Simulation summary

At the PBEsol ΔSCF on HSE06 geometries level, a Ge atom (bonded to 5 O at 1.78 to 1.88 Å; 1.9 Å from the defect's centre; 5.0 Å into the amorphous GeO2 from the interface) at an O dangling bond (backed by one Ge) (charge -1; 4.4 Å into the amorphous GeO2 from the interface) in a stack of GeO2/Ge(001) stack (structure 2) (remark: atoms' shifts narrowly missed their lab check; one small model of the interface; includes this model's interface dipole) shows a Ge 2p CLS vs. the average BE inside defect-free Ge of 0.92 eV, a Ge 2p binding energy shift due to initial-state effects, relative to the line averaged over the germanium interior before the defect is introduced of -0.95 eV and a final-state relaxation part of the Ge 2p chemical shift vs. the average line inside defect-free germanium of 1.87 eV. According to r2SCAN ΔSCF, Ga on Ge's site next to interstitial Li in diamond-cubic Ge in Fd-3m (at the measured lattice, charge 0, atom: Ge with 3 Ge at 2.44 to 2.48 Å, 1 Ga at 2.47 Å and 1 Li at 2.78 Å, 2.5 Å from the defect) (remark: such values missed their lab check; one k-point can split like atoms by about 0.3 eV) has a Ge 2p core-electron binding energy shift (ΔCEBE) relative to the pristine lattice of -0.22 eV, an initial-state term of ΔEB(Ge 2p) (defective minus perfect crystal) of -0.20 eV and a final-state term of the Ge 2p CLS (referenced to the defect-free bulk) of -0.02 eV. At the r2SCAN ΔSCF level, Hg on Ge's site in rutile GeO2 in P42/mnm (charge -2, atom: Ge with 6 O at 1.80 to 1.94 Å, 2.9 Å from the defect) (remark: such values missed their lab check) shows a Ge 2p core-electron binding energy shift (ΔCEBE) relative to the pristine lattice of -0.96 eV, an initial-state term of ΔEB(Ge 2p) (defective minus perfect crystal) of -0.98 eV and a final-state term of the Ge 2p CLS (referenced to the defect-free bulk) of 0.02 eV. At the HSE06 ΔSCF level, a Ge atom (bonded to 4 Si at 2.39 to 2.53 Å; 2.3 Å from the defect's centre; 0.5 Å into the Si0.75Ge0.25 from the interface) at a Ge vacancy (charge 0; 2.1 Å into the Si0.75Ge0.25 from the interface) in a stack of SiO2-capped Si0.75Ge0.25(001) pseudomorphically strained to silicon (remark: atoms' shifts narrowly missed their lab check; one small model of the interface; the alloy is an ordered stand-in) shows a Ge 2p BE shift vs. the same atom without the defect of -0.20 eV. According to r2SCAN ΔSCF on HSE06 geometries, a Ge atom (bonded to 2 Si at 2.39 to 2.62 Å and 2 Ge at 2.45 to 2.51 Å; 3.5 Å from the defect's centre; 2.4 Å into the Si0.5Ge0.5 from the interface) at a Ge vacancy (charge -2; 4.9 Å into the Si0.5Ge0.5 from the interface) in a stack of pseudomorphic Si0.5Ge0.5 on Si(001) (remark: atoms' shifts narrowly missed their lab check; one small model of the interface) has a Ge 2p BE shift (reference: mean line position inside defect-free Si0.5Ge0.5) of -0.81 eV. At the r2SCAN ΔSCF level, aluminum-site carbon next to aluminum-site germanium in alpha-aluminum oxide in R-3c (charge 0, atom: Ge with 6 O at 1.86 to 1.94 Å, part of the defect) (remark: such values missed their lab check) shows a Ge 2p binding energy minus that of germanium substituting for aluminum in charge state +1 of -1.04 eV, an initial-state component of the Ge 2p XPS chemical shift, referenced to germanium substituting for aluminum in the +1 charge state of -1.10 eV and a final-state contribution to the Ge 2p core-level shift relative to Ge on the Al site in charge state +1 of 0.06 eV. According to HSE06 ΔSCF on r2SCAN geometries, silicon-site gallium next to an interstitial oxygen atom in zinc-blende Si0.5Ge0.5 (an ordered alloy, charge -1, atom: Ge with 1 O at 1.82 Å, 2 Si at 2.36 to 2.37 Å and 1 Ga at 2.39 Å, 1.8 Å from the defect) (remark: such values missed their lab check; one k-point can split like atoms by about 0.3 eV; it made Ge-O's shifts about four times too small) has a Ge 2p core-electron binding energy shift (ΔCEBE) relative to the pristine lattice of -0.29 eV.